## I4/mmm ZrH2(101) on I4/mcm SrS2(112)
r2SCAN+rVV10 results
remark: this method failed a lab check: work of separation
work of separation: 1.47 J/m²

## film of TiB₂(0001) on Ti₅Al₂C₃(0001)
r2SCAN+rVV10 results
work of separation: 8.42 J/m²
shortest distance across: 2.42 Å
contact potential: 1.37 eV

## film of YbSi₂(112̄0) on Er(0001)
r2SCAN+rVV10 results
work of separation: 2.38 J/m²
shortest distance across: 2.72 Å
contact potential: 0.62 eV

## F-43m AlAs(111)A on P-3m1 AgScSe2(0001)
r2SCAN+rVV10 results
work of separation: 1.24 J/m²
shortest distance across: 2.41 Å
interface dipole: 0.57 eV